When an oxygen-on-fluorine substitution (5-fold site) in Fr₂CuF₅ (P4/mmm, No. 123) (5% O-doped) is calculated with r²SCAN (remark: doubtful: the cells may differ in a second way, such as a distortion that only some of them made, so their differences needn't come from the stated change), the a is 6.490 Å, the lattice parameter c is 4.311 Å, the mean dopant–nearest-neighbour distance is 1.747 Å and the relative change in volume per atom is 0.774 %.

When ordered Hg₀.₅Zn₀.₅S₀.₇₅Te₀.₂₅ (Pm, No. 6) is calculated with r²SCAN, the a is 7.116 Å, the lattice constant b is 4.095 Å and the lattice parameter c is 13.62 Å.

We ran r²SCAN on a chlorine-on-phosphorus substitution in Hf₄FeP (P4/mcc, No. 124) (1 out of 4) and found that its a is 6.234 Å, its lattice parameter c is 5.603 Å, its average distance from the impurity site to the 10 nearest atoms is 2.835 Å and its relative change in volume per atom is 0.744 %.

We ran GGA-PBEsol on Cu₄NiSi₂S₇ (P1, No. 1) and found that its a is 5.199 Å, its lattice constant b is 6.256 Å and its lattice parameter c is 8.062 Å.

When Sn3PtS5Se3 (Pm) is calculated with r²SCAN+D3(BJ), the a is 6.383 Å, the lattice constant b is 3.698 Å and the lattice parameter c is 11.86 Å.

We ran GGA-PBEsol on Sb substituting for Ge in Mn3Ge (P63/mmc) (1 in 6) and found that its a is 5.128 Å, its lattice parameter c is 4.136 Å, its average distance from the impurity site to the 12 nearest atoms is 2.619 Å and its relative change in volume per atom is 2.511 %.

When B substituting for C in HgCoC4N4Se4 (I-4) (12.5% B) is calculated with r²SCAN, the a is 11.26 Å, the lattice parameter c is 4.906 Å, the mean dopant–nearest-neighbour distance is 1.292 Å and the relative change in volume per atom is 0.444 %.

We ran r²SCAN on a copper-on-silicon substitution in B20 nickel monosilicide (P2₁3, No. 198) (1 out of 16) and found that its a is 4.455 Å, its average distance from the impurity site to the 7 nearest atoms is 2.499 Å and its relative change in volume per atom is -0.632 %.

We ran rVV10 on a tin-on-bismuth substitution (site 4 of 4) in ordered Bi₂S₀.₅Te₂.₅ (P1, No. 1) (1 out of 12) and found that its a is 4.418 Å, its lattice constant b is 7.634 Å, its lattice parameter c is 10.53 Å, its average distance from the impurity site to the 6 nearest atoms is 3.167 Å and its relative change in volume per atom is -1.093 %.

We ran HSE on a chromium-on-vanadium substitution in Mg₃VO₄ (Cmmm, No. 65) (1 out of 4) and found that its a is 5.979 Å, its lattice constant b is 8.573 Å, its lattice parameter c is 2.964 Å, its average distance from the impurity site to the 6 nearest atoms is 2.160 Å and its relative change in volume per atom is 0.460 %.

When RuRh2 (I4/mmm) is calculated with r²SCAN, the a is 2.681 Å and the lattice parameter c is 11.39 Å.

When Au₂Pd₃Sn₂ (C2/m, No. 12) is calculated with r²SCAN, the a is 9.107 Å, the lattice constant b is 4.090 Å, the lattice parameter c is 6.658 Å, the crystal density is 12.89 g/cc, the mean nearest-neighbour (NN) spacing is 2.772 Å and the interaxial angle β in the conventional cell is 99.06 °.

When Bi substituting for In in In2Si2O7 (Fd-3m) (1 in 8) is calculated with r²SCAN, the a is 9.485 Å, the average distance from the impurity site to the 2 nearest atoms is 2.236 Å and the relative change in volume per atom is 1.707 %.

We ran r²SCAN on SrZrO3 (Pnma) and found that its a is 5.840 Å, its lattice constant b is 8.209 Å and its lattice parameter c is 5.794 Å. Experiment gives it a = 4.088 Å (on the paper's own axes).

We ran r²SCAN+D3(BJ) on Zr substituting for Hf in HfTiSnS6 (P3m1) (1 in 4) and found that its a is 3.582 Å, its lattice parameter c is 17.49 Å, its average distance from the impurity site to the 6 nearest atoms is 2.547 Å and its relative change in volume per atom is 0.177 %.

We ran r²SCAN on an yttrium-on-vanadium substitution in vanadium aluminum carbide MAX phase (P6₃/mmc, No. 194) (1 out of 16) and found that its a is 2.923 Å, its lattice parameter c is 13.34 Å, its average distance from the impurity site to the 3 nearest atoms is 2.299 Å and its relative change in volume per atom is 4.392 %.

When a lanthanum-on-barium substitution in Ba₂Zn₆Sn₃ (P31m, No. 157) (1 out of 6) is calculated with r²SCAN, the a is 8.190 Å, the lattice parameter c is 4.596 Å, the average distance from the impurity site to the 15 nearest atoms is 3.438 Å and the relative change in volume per atom is -1.304 %.

We ran r²SCAN on an aluminum-on-gallium substitution in ReGaSi (P4/nmm, No. 129) (1 out of 16) and found that its a is 3.188 Å, its lattice parameter c is 8.025 Å, its average distance from the impurity site to the 14 nearest atoms is 2.823 Å and its relative change in volume per atom is -0.073 %.

When a nitrogen-on-carbon substitution (site 1 of 4) in Ta₆TiC₇ (R-3m, No. 166) (14.3% N-doped) is calculated with r²SCAN, the a is 3.139 Å, the lattice parameter c is 53.78 Å, the average distance from the impurity site to the 6 nearest atoms is 2.255 Å and the relative change in volume per atom is -0.504 %.

We ran r²SCAN on ordered CdSnAs₁.₅Sb₀.₅ (P1, No. 1) and found that its a is 6.243 Å, its lattice constant b is 6.278 Å, its lattice parameter c is 7.525 Å, its crystal density is 5.602 g/cc, its mean nearest-neighbour (NN) spacing is 2.660 Å and its Cd–neighbour distance averaged over the 4 closest atoms is 2.704 Å.

We ran r²SCAN on SrRhCoSi₂ (I-4m2, No. 119) and found that its a is 4.022 Å and its lattice parameter c is 10.67 Å.

We ran r²SCAN on a zinc-on-nickel substitution in Ti₄NiCu (P4/mmm, No. 123) (1 out of 4) and found that its a is 2.922 Å, its lattice parameter c is 10.57 Å, its average distance from the impurity site to the 8 nearest atoms is 2.674 Å and its relative change in volume per atom is 1.331 %.

When Al₂V₂O₇ (C2/c, No. 15) is calculated with GGA-PBEsol, the a is 6.376 Å, the lattice constant b is 8.053 Å and the lattice parameter c is 10.07 Å.

When a boron-on-nitrogen substitution in Ti₄InBiN₂ (P-6m2, No. 187) (1 out of 8) is calculated with r²SCAN, the a is 3.213 Å, the lattice parameter c is 13.54 Å, the average distance from the impurity site to the 6 nearest atoms is 2.186 Å and the relative change in volume per atom is 0.971 %.